Simulation summary

third intermediate in the aqueous cleavage of the Ga-O bond of Ga(OH)2(H2O)-OSi(OH)3 (a cluster model of a silicate of Ga) by H3PO4, 3 further explicit waters, etchant at 1 mol/L, a path on which the metal first binds the new group; at this point: with the bond whole and a new group other than water on the metal by ωB97M-V/SMD//B3LYP-D4 → bond order (Wiberg) of the Ga–O linkage to the departing fragment 0.34, q_IAO(central Ga) 1.30 e, intrinsic atomic orbital (IAO) charge of the departing oxygen -0.86 e